First-principles data

Task: estimate the r²SCAN+rVV10//PBE0-D3(BJ) result for the gas-phase reaction Si2H6 → SiH3SiH + H2 (remark: the same calculation in ωB97M-V missed its lab check on main-group barriers; the saddle lies below the separated products).
Answer: activation enthalpy at 298 K (one step) 197.7 kJ/mol

Q: What does ωB97M-V//PBE0-D3(BJ) give for the gas-phase reaction SiMe3(OMe) + NH3 → SiMe2(NH2)(OMe) + CH4 (remark: not checked against measurements; the barrier from the reactants' complex may be much higher)?
A: The activation enthalpy at 298 K (one step, from separated reactants) is 195.7 kJ/mol, the Gibbs energy of activation at 298 K and 1 bar (one step, from separated reactants) is 242 kJ/mol, the Gibbs energy of activation at 500 K and 1 bar (one step, from separated reactants) is 274 kJ/mol and the Gibbs energy of activation at 700 K and 1 bar (one step, from separated reactants) is 305 kJ/mol.

Q: What does CCSD(T)//PBE0-D3(BJ) give for the gas-phase reaction Ir(MeCp)(chd) → IrH(chd) + cyclo[C(CH2)CHCHCHCH] (chd: 1,3-cyclohexadiene) (remark: the same calculation in ωB97M-V missed its lab check on main-group barriers; the saddle lies below the separated products; a bond opens before this saddle, over an unknown barrier)?
A: The activation enthalpy at 298 K (one step) is 204.0 kJ/mol.

Task: estimate the PBE0-D3(BJ)//ωB97X-D3(BJ) result for the gas-phase abstraction AlCl3 + H → AlCl2 + HCl (remark: the same calculation in ωB97M-V missed its lab check on activation energies; the saddle lies below the separated products).
Answer: activation enthalpy at 298 K (from separated reactants, doublet path) 42.7 kJ/mol

Q: What does r²SCAN-D4//ωB97X-D3(BJ) give for the gas-phase protolysis WF6 + CH3CH(CH3)OH → W(CH3CH(CH3)O)F5 + HF (remark: the same calculation in ωB97M-V missed its lab check on activation energies)?
A: The activation enthalpy at 298 K (from separated reactants, singlet path) is 36.9 kJ/mol.

Task: estimate the PW6B95-D3(BJ)//ωB97X-D3(BJ) result for the gas-phase reaction WCl5 + SiF(OH)(OSiH3)2 → W(OSiF(OSiH3)2)Cl4 + HCl (second reactant: a molecular model of a silanol beside a fluoride; surface modeled: silica) (remark: not checked against measurements; strong spin-orbit coupling is left out).
Answer: activation enthalpy at 298 K (from separated reactants, doublet path) -15.5 kJ/mol

Q: What does ωB97M(2)//PBE0-D3(BJ) give for the gas-phase reaction Rh(acac)3 + HF → RhF(acac)2 + Hacac (acac: acetylacetonato) (remark: not checked against measurements; the saddle lies below the separated products; the barrier from the reactants' complex may be much higher)?
A: The activation enthalpy at 298 K (one step, from separated reactants) is 105.1 kJ/mol.

Task: estimate the PBE0-D3(BJ) result for the gas-phase reaction Si(nPr)(OMe)3 + H2O → Si(OH)(OMe)3 + C3H8 (remark: not checked against measurements; the barrier from the reactants' complex may be much higher).
Answer: activation enthalpy at 298 K (one step, from separated reactants) 155.1 kJ/mol and activation entropy at 298 K and 1 bar (one step, from separated reactants) -185 J/(mol K)

Q: What does PBE0-D3(BJ)//ωB97X-D3(BJ) give for the gas-phase protolysis Al(C2H5)3 + HCl → Al(C2H5)2Cl + C2H6 (remark: the same calculation in ωB97M-V missed its lab check on activation energies)?
A: The activation enthalpy at 298 K (from separated reactants, singlet path) is -21.9 kJ/mol.

Task: estimate the r²SCAN-D4//PBE0-D3(BJ) result for the gas-phase reaction WCl6 + NH3 → WCl5(NH2) + HCl (remark: not checked against measurements; the barrier from the reactants' complex may be much higher).
Answer: activation enthalpy at 298 K (one step, from separated reactants) 68.8 kJ/mol

Q: What does ωB97M-V//ωB97X-D3(BJ) give for the gas-phase silylation MoH2Cp2 + Si2H6 → MoH(SiH3)Cp2 + SiH4 (remark: not checked against measurements; a lower saddle may exist)?
A: The activation enthalpy at 298 K (from separated reactants, singlet path) is 185.9 kJ/mol.

Task: estimate the CCSD(T)//ωB97X-D3(BJ) result for the addition MoO<sub>2</sub>Br<sub>2</sub>(g) + BCl<sub>3</sub>(g) → MoO(BCl<sub>2</sub>O)Br<sub>2</sub>Cl(g) (remark: not checked against measurements; its basis overbinds saddles with such heavy atoms, so the barrier is probably too low).
Answer: activation enthalpy at 298 K (from separated reactants, singlet path) 11.9 kJ/mol

Q: What does r²SCAN-D4//ωB97X-D3(BJ) give for AlH(CH<sub>3</sub>)<sub>2</sub> + OH → AlH(CH<sub>2</sub>)(CH<sub>3</sub>) + H<sub>2</sub>O (abstraction, gas phase) (remark: the same calculation in ωB97M-V missed its lab check on activation energies; the saddle lies below the separated products)?
A: The activation enthalpy at 298 K (from separated reactants, doublet path) is -130.5 kJ/mol.

Q: What does ωB97M-V//ωB97X-D3(BJ) give for the gas-phase protolysis Rh(Me-amd)(CO)2 + HCOOH → Rh(HCOO)(CO)2 + HMe-amd (HMe-amd: N,N'-dimethylacetamidine, Me-amd: N,N'-dimethylacetamidinate) (remark: this method missed its lab check on activation energies; the saddle lies below the separated products)?
A: The activation enthalpy at 298 K (from separated reactants, singlet path) is -1.5 kJ/mol.

Q: What does PBE0-D3(BJ)//ωB97X-D3(BJ) give for the gas-phase ligand exchange Ir(CH2CHCH2)(CO)3 + Al(CH3)3 → Ir(CH3)(CO)3 + Al(CH2CHCH2)(CH3)2 (remark: not checked against measurements; part of the path wasn't followed, so the barrier may be higher; a lower saddle may exist)?
A: The activation enthalpy at 298 K (from separated reactants, singlet path) is 48.7 kJ/mol.

Q: What does CCSD(T)//PBE0-D3(BJ) give for the gas-phase reaction SiCl3CH3 → SiCl2CH2 + HCl (remark: the same calculation in ωB97M-V missed its lab check on main-group barriers)?
A: The activation enthalpy at 298 K (one step) is 345.1 kJ/mol.